Calculated properties

Compound & Case & Functional & Rise of the GeH (at 12.97 fs) [Å] & Rise of the GeH (at 25.45 fs) [Å] & Rise of the GeH (at 39.38 fs) [Å] & Rise of the GeH (at 55.92 fs) [Å] & Rise of the GeH (at 76 fs) [Å] & Rise of the GeH (at 97.51 fs) [Å] \\
\hline
(100)-oriented Ge slab with a 2×1 reconstruction and every dimer atom singly terminated by H & recoil ejection of GeH from the surface, kick along the outward normal to the group GeH as a whole, which has 3 Ge-Ge bonds to the surface and whose Ge lies 1.45 Å below the highest atom, 1.28 nm² cell at 0 K, one trajectory after a recoil of 8.04 eV & r2SCAN molecular dynamics & 0.58 & 1.08 & 1.54 & 2.01 & 2.52 & 3.02 \\